Within HSE06 with spin–orbit coupling, hole transport in orthorhombic tantalum rhodium germanide (TaRhGe) (space group Pnma, no. 62) is found to have a (PF/τ)_max (300 K) of 3.0 ×10¹⁰ W/(m K² s), a (PF/τ)_max (600 K) of 4.2 ×10¹⁰ W/(m K² s) and a (PF/τ)_max (900 K) of 4.3 ×10¹⁰ W/(m K² s).

Within DFT (r2SCAN), triclinic FeGe4P4 (space group P1, no. 1) (remark: signs depend on the cell's orientation) is found to have a piezoelectric stress constant (e11) of 0.26 C/m2, a piezoelectric stress constant (e12) of 0.09 C/m2, a piezoelectric stress constant (e13) of -0.04 C/m2, a piezoelectric stress constant (e14) of 0.05 C/m2, a piezoelectric stress constant (e15) of 0.03 C/m2 and a piezoelectric stress constant (e16) of -0.03 C/m2.

Within PBEsol with spin–orbit coupling, trigonal hafnium zirconium nitride (HfZr2N3) (space group P-3m1, no. 164) is found to have an intraband plasma frequency Ω_p of 8.3 eV, a root-mean-square Fermi velocity of 0.98 ×10⁶ m/s, a Fermi-level density of states g(E_F) summed over spin of 0.32 per eV per atom, an electron–phonon mass-enhancement parameter λ of 0.67, a transport e-ph coupling strength (λ_tr) of 0.85 and a median phonon energy weighted by α_tr²F(ω)/ω of 25 meV.

Within DFT (r2SCAN), rhombohedral CsZn2(BO3)Cl2 (space group R32, no. 155) is found to have a powder SHG coefficient of 0.42 pm/V, a d_max for E(2ω) ∥ E(ω) of 0.60 pm/V and a Miller's delta of 0.145 pm/V.

Within r2SCAN with spin–orbit coupling, orthorhombic Ba4RhSbO8 (space group Cmmm, no. 65) (remark: The undoped crystal's own electrons and holes change the coefficient by 10 μV/K or more up to 10¹⁹ per cm³ at 600 K and up to 10²⁰ at 900 K, and the second set's often at heavier doping and lower temperature too. Those values, of which some even have their sign reversed, hang on the gap, and on giving electrons and holes the same relaxation time. r2SCAN usually makes a gap too narrow. HSE06 gives these bands a gap of 1.84 eV) is found to have an intrinsic carrier density at 300 K of 8.1e+15 cm^-3, an intrinsic carrier density at 600 K of 2.8e+18 cm^-3 and an intrinsic carrier density at 900 K of 2.6e+19 cm^-3.

Holes in Na2PdH2 (space group I4/mmm) was studied in r2SCAN with spin–orbit coupling (remark: The undoped crystal's own electrons and holes change the coefficient by 10 μV/K or more up to 10²⁰ per cm³ at 300 K, up to 10²¹ at 600 K and up to 10²¹ at 900 K, and the second set's often at heavier doping and lower temperature too. Those values, of which some even have their sign reversed, hang on the overlap, and on giving electrons and holes the same relaxation time. r2SCAN can close a real gap. HSE06 gives these bands no gap), where its Seebeck coefficient (1e+18 cm⁻³ doping, 600 K) equals -45 μV K⁻¹, its Seebeck coefficient (1e+19 cm⁻³ doping, 600 K) equals -45 μV K⁻¹, its Seebeck coefficient (1e+20 cm⁻³ doping, 600 K) equals -44 μV K⁻¹ and its Seebeck coefficient (1e+21 cm⁻³ doping, 600 K) equals 20 μV K⁻¹.

Within r2SCAN+U, monoclinic Cu2CoSiO5 (space group C2/m, no. 12) is found to have a c_v at 298 K of 0.556 J/g·K.

Within r2SCAN and r2SCAN+rVV10, orthorhombic ZrGeTe4 (space group Cmc21, no. 36) is found to have an ω_LO,max of 240 1/cm.

Within DFT (r2SCAN), β-yttrium borohydride is found to have an average Y vibrational frequency ω_av of 154 1/cm, an average B vibrational frequency ω_av of 593 1/cm and an average H vibrational frequency ω_av of 1342 1/cm.

Within HSE06 with spin–orbit coupling, conduction electrons in monoclinic AuGeP (space group C2, no. 5) is found to have a Seebeck coefficient (1e+18 cm⁻³ doping, 900 K) of -85 μV K⁻¹, a Seebeck coefficient (1e+19 cm⁻³ doping, 900 K) of -367 μV K⁻¹, a Seebeck coefficient (1e+20 cm⁻³ doping, 900 K) of -233 μV K⁻¹ and a Seebeck coefficient (1e+21 cm⁻³ doping, 900 K) of -118 μV K⁻¹.

Within HSE06 with spin–orbit coupling, conduction electrons in wurtzite-stannite Cu2HgSiSe4 is found to have a Seebeck coefficient (1e+18 cm⁻³ doping, 900 K) of -381 μV K⁻¹, a Seebeck coefficient (1e+19 cm⁻³ doping, 900 K) of -198 μV K⁻¹ and a Seebeck coefficient (1e+20 cm⁻³ doping, 900 K) of -82 μV K⁻¹.

The Cu 2p core level of Zr3Cu4Si2 (space group P-62m) (reference: copper, in space group 225) was studied in DFT (r2SCAN), where its binding energy relative to the Fermi level equals 933.17 eV, its core-level binding energy shift equals 0.47 eV, its initial-state shift equals 0.68 eV and its final-state screening contribution to the chemical shift equals -0.21 eV.

Ga3PSe3 (space group Pmn21) was studied in DFT (r2SCAN), where its ω_LO,max equals 390 1/cm.

tetragonal barium strontium bismuth oxide (BaSr3Bi2O) (space group I4mm, no. 107) was studied in r2SCAN with spin–orbit coupling (remark: The undoped crystal's own electrons and holes change the coefficient by 10 μV/K or more up to 10¹⁹ per cm³ at 900 K, and the second set's often at heavier doping and lower temperature too. Those values hang on the gap, and on giving electrons and holes the same relaxation time. r2SCAN usually makes a gap too narrow. HSE06 gives these bands a gap of 0.68 eV), where its intrinsic Seebeck coefficient along the a axis at 300 K equals 85 μV K⁻¹, its intrinsic Seebeck coefficient along the a axis at 600 K equals 40 μV K⁻¹, its intrinsic Seebeck coefficient along the a axis at 900 K equals 14 μV K⁻¹, its undoped c-axis Seebeck coefficient at 300 K equals -782 μV K⁻¹, its undoped c-axis Seebeck coefficient at 600 K equals -494 μV K⁻¹ and its undoped c-axis Seebeck coefficient at 900 K equals -302 μV K⁻¹.

Within r2SCAN+U, orthorhombic SrMnO2I (space group Cmcm, no. 63) is found to have a mean onsite force constant of the strontium atoms of 94 N/m, a mean onsite force constant of the manganese atoms of 341 N/m, a mean onsite force constant of the oxygen atoms of 201 N/m and a mean onsite force constant of the iodine atoms of 42 N/m.

tetragonal GaCrTeO6 (space group P42nm, no. 102) was studied in r2SCAN+U, where its average Ga vibrational frequency ω_av equals 233 1/cm, its average Cr vibrational frequency ω_av equals 328 1/cm, its average Te vibrational frequency ω_av equals 263 1/cm and its average O vibrational frequency ω_av equals 497 1/cm.